First-principles data

| Crystal | Space group | System | Functional | Remark | Highest optical phonon frequency at Γ [cm⁻¹] |
|---|---|---|---|---|---|
| triclinic AgBi3S6 | P-1 | +0.8% strain applied along the [010] axis | PBEsol | without LO-TO splitting | 328 |
| trigonal CaO8Zn7 | P3m1 | +0.75% isotropic strain within the (10-10) plane | r2SCAN | without LO-TO splitting | 555 |
| tetragonal Cu2Si2Y | I4/mmm | - | PET-OMAD-S (machine-learned potential) | without LO-TO splitting | 460 |
| Cd2SSe | I41/amd | -0.75% biaxial strain in the (001) plane | PBEsol | without LO-TO splitting | 235 |
| rhombohedral GaO3Sc | R-3 | - | r2SCAN | without LO-TO splitting | 678 |
| monoclinic C2N3Nb6O | Cm | (001)-plane biaxial strain: +2.4%, cell clamped out of plane | r2SCAN | without LO-TO splitting | 666 |
| rhombohedral BiO6SbZn2 | R-3 | - | HISS | without LO-TO splitting | 717 |
| trigonal CGe3SnTi3 | P3m1 | - | r2SCAN | without LO-TO splitting | 720 |
| CrCoPd2 | P4/mmm | - | r2SCAN | without LO-TO splitting | 245 |
| monoclinic ordered Sn0.25Si0.75 | Cm | - | r2SCAN | without LO-TO splitting | 489 |
| MgBeCd4Se2Te4 | C2 | +1% uniaxial strain along [010] | r2SCAN | without LO-TO splitting | 404 |
| tetragonal CuFePd2 | P4/mmm | -1.5% strain applied along the [001] axis | PBEsol | without LO-TO splitting | 260 |
| MgCd3Zn2S6 | P3m1 | - | r2SCAN | without LO-TO splitting | 386 |
| trigonal Ba3Se9SrTa2 | P-3m1 | - | MACE-MPA-0 (machine-learned potential) | without LO-TO splitting | 254 |
| tetragonal Cl3Cs2ISn | I4mm | - | r2SCAN | without LO-TO splitting | 182 |
| CuTlO2 | R-3m | - | LDA | without LO-TO splitting | 648 |